DFT results

| Formula | System | Method | Bonded Cl–C distance [Å] |
|---|---|---|---|
| gaseous chloromethane (CH3Cl) | Cl atom (bonded to C), single molecule in vacuum | r2SCAN+rVV10 | 1.78 |